Computed values

- Na3WO4Br (P4/nmm): r2SCAN meta-GGA formation energy -2.20 eV atom⁻¹
- CuThNTe (P4/nmm): r2SCAN+rVV10 V/N 20.0 A^3/atom
- K2NiF4-type K$_2$MgF$_4$: HSE06 hybrid DFT calculated band gap E$_g$ 8.83 eV
- In4 K1 Ni1 (#125): r2SCAN meta-GGA formation energy -0.11 eV atom⁻¹
- H in W with 20000 ppm Ta at 500 °C: DFT (PBE) E$_{mig}$ 0.159 eV, binding energy of the trapping center 0.111 eV
- Cs3BrCl2 (P4/mmm): r2SCAN+rVV10 calculated band gap E$_g$ 5.33 eV
- alpha-Zn$_3$(BO$_3$)(PO$_4$): DFT (PBEsol) calculated lowest direct bandgap 3.40 eV
- Cl6 Cs2 Ti1 (#225): r2SCAN+rVV10 D$_{calc}$ 3.34 g/cc, formation energy ΔE$_{cp}$ relative to the most competing phases -73 meV per atom, cohesion energy 3.83 eV atom⁻¹ [experiment: density = 3.28 g/cm³ (298 K)]
- Ag1 Pd1 Y2 (#225), compare: mixture: BEEF-vdW against the same mixture BEEF-vdW decomposition energy ΔE$_d$ (compound minus competing-phase mixture) 24 meV per atom
- Ir3 Lu1 (#221), (221) slab: DFT (PBE) work function 4.12 eV
- GaSb, doped with 10^20.1 cm⁻³ Zn, grown at 400 °C with anion share 0.7: VASP (PBEsol with hybrid band edges) (remark: in holes, at the solubility limit) log10 of the doping limit in cm⁻³ 20.07
- Cs1 F5 Zr1 (#15): r2SCAN meta-GGA formation energy -3.83 eV atom⁻¹